We ran r2SCAN on SnNbP₃O₁₂ [R3c] and found that its electron effective mass in the ab plane is 3.0 m₀ and its electron mass parallel to the c-axis is 2.7 m₀. We ran r2SCAN+U on MoSc₃K₃O₈ [C2/m] and found that its electron effective mass along b is 1.2 m₀ and its electron mass parallel to the c-axis is 12 m₀. When BiKP₂S₆ [P2₁] is calculated with r2SCAN, the electron effective mass along b is 2.4 m₀, the m_e* at 2° from a is 6.6 m₀ and the effective electron mass at 2° to the ab-plane normal is 28 m₀. We ran r2SCAN on CrTl₃Na₃O₈ [R3̄m] and found that its electron effective mass in the ab plane is 0.55 m₀ and its electron mass parallel to the c-axis is 3.3 m₀.